An F atom (in a molecule with no bond to the surface; bonded to Cl; accepting an H bond from O; one of 2 alike) of intact adsorbed ClF3 on amorphous InGaZnO$_4$ with a surface OH density of 6.9 nm⁻² (coverage 0.86 per nm²) was studied in PBEsol ΔSCF on r2SCAN+rVV10 geometries (remark: not checked against measurements; one small patch, and a learned potential made the glass; the surface is metastable, as it has a lower form; at best metastable, as a reacted form is lower; less sure, as electrons probably drifted into a level that the hole pulls down; a charge-transfer final state, so the main line may lie higher), where its core-level F 1s binding-energy shift (relative to F bonded to Cl in gaseous ClF3, a mean over 2 such atoms) equals -3.14 eV.
An F atom (in F5Mo; bonded to Mo) of the adsorbed product of the step MoF6 → MoF5* + F* on bare Cu(111) (coverage 1.14 per nm²) was studied in RPBE ΔSCF on r2SCAN+rVV10 geometries (remark: not checked against measurements; may be in another magnetic state; the product may have lower forms), where its core-level F 1s binding-energy shift (relative to F bonded to Mo in gaseous MoF6, after adding the adsorbate-free surface's work function) equals -4.99 eV.
Within HSE06 ΔSCF on r2SCAN+rVV10 geometries, an F atom (in F3S, which has no bond to the surface; bonded to S; F-S 1.57 Å; one of 2 alike) of reacted SF6 (split into F3S (with no bond to the surface) and 3 × F (on Ga)) on clean GaAs(110) (coverage 0.74 per nm²) (remark: not checked against measurements; other products may be lower; less sure, as electrons probably drifted into a level that the hole pulls down) is found to have a core-level F 1s binding-energy shift (relative to F bonded to S in gaseous SF6) of -1.72 eV.
An F atom (bonded to H, and to Hf of the surface; donating an H bond to F) of intact adsorbed HF on amorphous HfO2 with 6.7 F per nm² (coverage 0.84 per nm²) was studied in r2SCAN ΔSCF on r2SCAN+rVV10 geometries (remark: not checked against measurements; one small patch, and a learned potential made the glass; the surface is metastable, as it has a lower form; at best metastable, as a reacted form is lower; a bond of the surface opens), where its core-level F 1s binding-energy shift (relative to F bonded to H in gaseous HF) equals -1.40 eV, its initial-state part of the F 1s shift (relative to F bonded to H in gaseous HF) equals 1.24 eV and its final-state (screening) part of the F 1s shift (relative to F bonded to H in gaseous HF) equals -2.64 eV.
Within r2SCAN ΔSCF on r2SCAN+rVV10 geometries, an F atom (in ClF, which has no bond to the surface; bonded to Cl) of reacted ClF3 (split into ClF2 (on Ti) and F (on Ti)) on TiN(111) with a complete NH monolayer at the would-be N positions (coverage 1.08 per nm²) (remark: not checked against measurements; an idealized termination; other products may be lower; a charge-transfer final state, so the main line may lie higher) is found to have a core-level F 1s binding-energy shift (relative to F bonded to Cl in gaseous ClF3, a mean over 3 such atoms, after adding the adsorbate-free surface's work function) of -6.83 eV and a final-state (screening) part of the F 1s shift (relative to F bonded to Cl in gaseous ClF3, a mean over 3 such atoms, after adding the adsorbate-free surface's work function) of -4.00 eV.
An F atom (bonded to C, and to Zr of the surface; F-C 1.49 Å, F-surface Zr 2.51 Å) of intact adsorbed hexafluorobutadiene on bare monoclinic ZrO2(-111) (coverage 0.75 per nm²) was studied in r2SCAN ΔSCF on r2SCAN+rVV10 geometries (remark: not checked against measurements; at best metastable, as a reacted form is lower), where its core-level F 1s binding-energy shift (relative to F bonded to C in gaseous C4F6, 1.35 Å from its heavy neighbour) equals -3.06 eV, its initial-state part of the F 1s shift (relative to F bonded to C in gaseous C4F6, 1.35 Å from its heavy neighbour) equals -0.92 eV and its final-state (screening) part of the F 1s shift (relative to F bonded to C in gaseous C4F6, 1.35 Å from its heavy neighbour) equals -2.14 eV.
An F atom (in F4Mo; bonded to Mo, and to Ga of the surface; F-Mo 1.99 Å, F-surface Ga 1.94 Å) of reacted MoF6 (split into F4Mo (on Ga and O) and 2 × F (on Ga)) on bare β-Ga2O3(010) (coverage 0.73 per nm²) was studied in r2SCAN ΔSCF on r2SCAN+rVV10 geometries (remark: not checked against measurements; the surface is metastable, as it has a lower form; other products may be lower; less sure, as electrons probably drifted into a level that the hole pulls down), where its core-level F 1s binding-energy shift (relative to F bonded to Mo in gaseous MoF6) equals -1.41 eV and its final-state (screening) part of the F 1s shift (relative to F bonded to Mo in gaseous MoF6) equals -1.10 eV.
An F atom (bonded to B) of intact adsorbed BF3 on hydroxylated wurtzite ZnO(0001) surface with 5.6 OH per nm² in bridge sites (coverage 0.92 per nm²) was studied in r2SCAN ΔSCF on r2SCAN+rVV10 geometries (remark: not checked against measurements; the slab has an unscreened polarization field; a bond of the surface opens), where its core-level F 1s binding-energy shift (relative to F bonded to B in gaseous BF3) equals -5.62 eV, its initial-state part of the F 1s shift (relative to F bonded to B in gaseous BF3) equals -4.05 eV and its final-state (screening) part of the F 1s shift (relative to F bonded to B in gaseous BF3) equals -1.57 eV.
Within HSE06 ΔSCF on r2SCAN+rVV10 geometries, an F atom (bonded to Si; one of 2 alike) of intact adsorbed SiF2 on α-SiO$_2$(0001) (quartz) with 9.7 geminal Si–OH groups per nm² (coverage 0.70 per nm²) (remark: not checked against measurements) is found to have a core-level F 1s binding-energy shift (relative to F bonded to Si in gaseous SiF2) of -1.92 eV.
Within PBEsol ΔSCF on r2SCAN+rVV10 geometries, an F atom (bonded to Al of the surface; one of 2 alike) of reacted ClF3 (split into Cl (on Al and Ru), F (on Al and Ru) and 2 × F (on Al)) on bare RuAl(110) (coverage 1.00 per nm²) (remark: not checked against measurements; other products may be lower) is found to have a core-level F 1s binding-energy shift (relative to F bonded to Cl in gaseous ClF3, a mean over 3 such atoms, after adding the adsorbate-free surface's work function) of -4.22 eV.